DFT results

[r²SCAN] triclinic MgCa3Li6P2N8(10-1) surface [No. 1] (remark: may be polar): surface energy γ = 1.09 J/m^2
[r²SCAN] tetragonal SnSi9(341) surface [No. 82] (remark: may be polar): surface energy γ = 1.45 J/m^2
[r2SCAN+rVV10] triclinic PbVO4H(11-1) surface [No. 2]: surface energy γ = 0.41 J/m^2
[GGA-PBEsol] trigonal Zr6Ba2N9(0001) surface [No. 162]: surface energy γ = 0.54 J/m^2
[r²SCAN] orthorhombic RuNi4Y(131) surface [No. 65]: surface energy γ = 2.07 J/m^2
[r²SCAN] trigonal Sn4ZnPt5Pd4Sc5(01-12) surface [No. 156]: surface energy γ = 1.36 J/m^2
[r2SCAN+rVV10] trigonal BiIn8(2-1-11) surface [No. 162]: surface energy γ = 0.45 J/m^2
[r²SCAN] tetragonal Sr4As2O(110) surface [No. 139]: surface energy γ = 0.64 J/m^2
[r²SCAN] cubic ThBeO3(310) surface [No. 221]: surface energy γ = 0.82 J/m^2
[r²SCAN] triclinic Hf12N13(212) surface [No. 2]: surface energy γ = 1.64 J/m^2
[r²SCAN] Ba15AgW7ReO40 [Cm], (100) surface: surface energy γ = 0.58 J/m^2
[r2SCAN+rVV10] orthorhombic ReCsO4(121) surface [No. 60]: surface energy γ = 0.22 J/m^2